TlBr [Cmcm], neutral Br vacancy, 24-atom cell, Br-rich | SCAN (remark: doubtful: it includes the strain energy of another functional's geometry) | formation energy 3.1 eV
Ti2MoRh [Fm-3m] | DFT-r2SCAN | density of states within about 0.4 eV of the Fermi level 0.790 states/eV per atom
Pd2AuGa2 (100) [P4/mbm], 3.6 Å film | DFT-PBEsol | theoretical band gap 0.0 eV
CaMg2Au2 [P4/mmm], V_Mg^{0}, 30-atom cell, from the pure elements | DFT-r2SCAN | formation energy 0.8 eV